Calculated properties

NbN (space group P-6m2), F trapped at a vacancy of Nb, F next to 2 Nb and 4 N, including the vacancy's formation, F taken from F2 gas, removed Nb referred to the pure element
functional: r²SCAN+rVV10 on rescaled r²SCAN geometries
remark: not checked against measurements
solution energy without ZPE correction: 1.44 eV
impurity solution energy after r2SCAN zero-point correction: 1.49 eV

tetragonal NTi₂ (space group No. 136), Ti-site Rh (RhTi)
functional: r2SCAN
remark: not checked against measurements
dissolution energy of Rh with elemental bulk Rh and Ti as reference states: 2.11 eV

La₂Si₂O₇ with an amorphous structure, one Ne atom, at one cell's lowest site, centred 2.6 Å from the nearest atom of the undisturbed glass, closest contact Ne to O 2.61 Å
functional: r²SCAN+rVV10
remark: not checked against measurements; a learned potential made the glass; bonds of the glass change; counted from a lower form of the glass; a structure isn't fully relaxed
binding energy of the dissolved species in the host (free gas as zero, negative if bound): -0.01 eV
ZPE correction to the solution energy: 0.02 eV

trigonal Al₃Ni₂ (space group No. 164), Ni-site K (KNi), rich limits set by the pure elements or spontaneous vacancies, ignoring other compounds
functional: optB86b-vdW on r²SCAN geometries
remark: not checked against measurements
defect formation energy of dissolved K, Ni-rich chemical potentials, bulk K reference: 6.23 eV
defect formation energy of dissolved K, Al-rich chemical potentials, bulk K reference: 4.69 eV

hexagonal B₂Zr (space group No. 191), Zr-site Sc (ScZr)
functional: r2SCAN
remark: not checked against measurements; may not be converged with the cell's size
dissolution energy of Sc with elemental bulk Sc and Zr as reference states: 0.02 eV

orthorhombic Si₂Zr (space group No. 63), Zr-site Sb (SbZr), rich limits set by the pure elements or spontaneous vacancies, ignoring other compounds
functional: RPBE on r²SCAN geometries
remark: not checked against measurements
defect formation energy of dissolved Sb, Zr-rich chemical potentials, bulk Sb reference: 4.71 eV
defect formation energy of dissolved Sb, Si-rich chemical potentials, bulk Sb reference: 3.05 eV

Ti3SiC2 (space group P63/mmc), Nb on Si's site
functional: optB86b-vdW on r²SCAN geometries
remark: not checked against measurements
dissolution energy of Nb with elemental bulk Nb and Si as reference states: 1.65 eV

tetragonal MoSi₂ (space group No. 139), Si-site Be (BeSi)
functional: RPBE on r²SCAN geometries
remark: not checked against measurements; may not be converged with the cell's size
dissolution energy of Be with elemental bulk Be and Si as reference states: 0.41 eV